Calculations on FeNi intermetallic (Pmma) with r²SCAN with spin-orbit coupling, self-consistent yield a MCA constant K from self-consistent r2SCAN calculations of 0.61 MJ/m³ and a magnetocrystalline anisotropy energy (MAE) per magnetic atom from self-consistent r²SCAN calculations of 0.043 meV. With r2SCAN, we obtain for NiAl3SiN5 (P-42m) a V/N of 10.0 Å³/atom.